{"formula": "OH-terminated α-cristobalite SiO2(101) bearing 4.9 single Si–OH groups per square nanometer", "case": "N atom (in C9H17HfN2O3; bonded to 2 C and Hf; accepting an H bond from O; one of 2 alike) of the adsorbed product of the step O-Hf(C5H5)(NMe2)2* + O3 → O-Hf(C5H5)(NMe2)(NMeCH2-OOOH)* (earlier: HfCp(NMe2)3 binds at O-H and loses NMe2 as HNMe2), coverage 0.61 per nm²", "xc": "r2SCAN ΔSCF on r2SCAN+rVV10 geometries", "remark": "its lab check passed, but had no case like this; the product may have lower forms", "BE(N 1s) relative to E_vac of the surface prior to adsorption (single-line experimental calibration) [eV]": 403.66}
{"formula": "(0001) surface of β-Si3N4 with NH2 and NH coverages of 6.0 and 6.0 nm⁻²", "case": "N atom (in AlCl2H5HfN3; bonded to 2 H and Hf) of the adsorbed product of the step Hf-N-H* + AlCl3 → Hf-N-AlCl2* + HCl (earlier: HfCl4 binds at N-H and loses Cl as HCl, then NH3 replaces the grafted group's Cl with NH2, releasing HCl (three times)), coverage 0.67 per nm²", "xc": "PBEsol ΔSCF on r2SCAN+rVV10 geometries", "remark": "its lab check passed, but had no case like this; the product may have lower forms", "BE(N 1s) relative to E_vac of the surface prior to adsorption (single-line experimental calibration) [eV]": 400.85, "N 1s core-level shift with respect to the substrate line [eV]": 0.30}